Computed values

With r²SCAN+rVV10 with HSE06 band edges, we obtain for As on Se's site in rock-salt PbSe (Fm-3m) an acceptor ionization energy (0/-) of 0.00 eV and a (0/-) thermodynamic transition level below the conduction band edge of 0.72 eV.

With HSE06, we obtain for a ruthenium-on-magnesium antisite defect in LiMg2RuH7 (P63/mmc, No. 194) (remark: further charges may be stable) a (4+/3+) thermodynamic transition level above the valence band edge of 0.48 eV, a (4+/3+) thermodynamic transition level below the conduction band edge of 4.07 eV, a (3+/2+) thermodynamic transition level above the valence band edge of 1.09 eV, a (3+/2+) thermodynamic transition level below the conduction band edge of 3.46 eV, a (2+/0) thermodynamic transition level above the valence band edge of 1.84 eV and a (2+/0) thermodynamic transition level below the conduction band edge of 2.71 eV.

Calculations on a missing silicon atom in silver orthosilicate (Ag4SiO4) (P42/n, No. 86) with r²SCAN with HSE06 band edges (remark: further charges may be stable) yield a (+/2-) thermodynamic transition level above the valence band edge of 0.70 eV, a (+/2-) thermodynamic transition level below the conduction band edge of 1.15 eV, a (2-/3-) thermodynamic transition level above the valence band edge of 1.70 eV and a (2-/3-) thermodynamic transition level below the conduction band edge of 0.15 eV.

With HSE06, we obtain for nitrogen substituting for sulfur in Cu3PSe2S2 (Pmn21, No. 31) an acceptor ionization energy (0/-) of 0.06 eV and a (0/-) thermodynamic transition level below the conduction band edge of 1.51 eV.

Calculations on a missing silver atom in Ag2GaBSe4 (I-4, No. 82) (2c position, (x, y, z) = (0, 0.5, 0.25)) with HSE06 yield an acceptor ionization energy (0/-) of 0.06 eV and a (0/-) thermodynamic transition level below the conduction band edge of 1.87 eV.

Calculations on a missing selenium atom in cobalt phosphoselenide (CoPSe) (Pbca, No. 61) with r²SCAN with HSE06 band edges yield a (2+/+) thermodynamic transition level above the valence band edge of 0.51 eV, a (2+/+) thermodynamic transition level below the conduction band edge of 0.96 eV, a (+/0) thermodynamic transition level above the valence band edge of 0.64 eV and a donor ionization energy (+/0) of 0.83 eV.

Calculations on a missing oxygen atom in M-type lutetium tantalate (C2/c, No. 15) (8f (0.25, 0.47, 0.22)) with HSE06 yield a (2+/+) thermodynamic transition level above the valence band edge of 3.61 eV, a (2+/+) thermodynamic transition level below the conduction band edge of 2.10 eV, a (+/0) thermodynamic transition level above the valence band edge of 3.84 eV, a donor ionization energy (+/0) of 1.88 eV, an acceptor ionization energy (0/-) of 5.17 eV and a (0/-) thermodynamic transition level below the conduction band edge of 0.55 eV.

With HSE06, we obtain for a hydrogen interstitial in Bi2O2(TeO3) (Aem2, No. 39) (remark: further charges may be stable) a (+/-) thermodynamic transition level above the valence band edge of 3.04 eV and a (+/-) thermodynamic transition level below the conduction band edge of 0.11 eV.

With PBE0, we obtain for the complex formed by tungsten substituting for indium and carbon substituting for oxygen in bixbyite indium(III) oxide (Ia-3, No. 206) (remark: the host may rearrange around C_O–W_In(+8); C_O–W_In(+8) may not be converged; C_O–W_In(+7) has rearranged away from the named sites; the host may rearrange around C_O–W_In(+7); C_O–W_In(+7) may not be converged; a level of C_O–W_In may be missing) a (8+/7+) thermodynamic transition level above the valence band edge of 0.67 eV.

Calculations on a missing copper atom in BaCu2Se2 (Pnma, No. 62) (4c position, (x, y, z) = (0.06, 0.25, 0.89)) with HSE06 yield an acceptor ionization energy (0/-) of 0.03 eV and a (0/-) thermodynamic transition level below the conduction band edge of 1.66 eV.

Calculations on fluorine substituting for oxygen in Ag6Mo10O33 (P-1, No. 2) (on the 2i (0.11, 0.67, 0.02) site) with r²SCAN with HSE06 band edges (remark: further charges may be stable) yield a (+/0) thermodynamic transition level above the valence band edge of 2.46 eV and a donor ionization energy (+/0) of 0.66 eV.

Calculations on carbon substituting for oxygen in Zn4B6O13 (I-43m, No. 217) (Wyck. 2a, frac. coords. 0 0 0) with HSE06 (remark: further charges may be stable) yield an acceptor ionization energy (0/-) of 2.53 eV, a (0/-) thermodynamic transition level below the conduction band edge of 2.95 eV, a (-/2-) thermodynamic transition level above the valence band edge of 4.06 eV and a (-/2-) thermodynamic transition level below the conduction band edge of 1.42 eV.